First-principles data

* CdIn2SnO6 (R-3): PET-OMAD-S (machine-learned potential) volume 13.4 Å³/atom